First-principles data

Crystal & Space group & Case & Theory & Remark & Effective mass of electrons [m_0] \\
\hline
NiBaF$_{6}$ & No. 166 & +3% biaxial strain in the (0001) plane & r²SCAN-L & doubtful & 2.38 \\